Calculated properties

MoMn₂C in Pnma, #62, double counting: fixed, bands: r2scan, kelvin: 600 by r2SCAN+DMFT at 600 K with a fixed double counting -> magnetic ions' share of the states at the poorer edge of the gap by DMFT, taken as 0 if there is no gap or a wide band sets it 0.00 %
Ca₃CTe in P-1, #2 by r2SCAN -> density 2.83 g/cm³, energy above competing phases 67 meV/atom, cohesive energy 4.02 eV/atom, states at Fermi level 0.39 per eV per atom
Ca₃Co₃Fe₂O₁₂ in Ia-3d, #230 by r2SCAN+U -> volume 11.7 Å³ per atom
ZrMo₂O₅ in P1, #1 by r2SCAN -> density 5.99 g/cm³, energy above competing phases 166 meV/atom, cohesive energy 6.32 eV/atom
CuIn₂WO₄ in P2/m, #10 by r2SCAN -> volume 14.6 Å³ per atom
SrCoPd in P21/m by r2SCAN -> formation energy -0.36 eV per atom
ordered BaGe₀.₅Si₀.₅P₂ in P-1, #2 by r2SCAN -> calculated least direct gap 0.44 eV
wurtzite-derived Mg₂SbN₃ by r2SCAN -> density 4.35 g/cm³, energy above competing phases -14 meV/atom, cohesive energy 3.92 eV/atom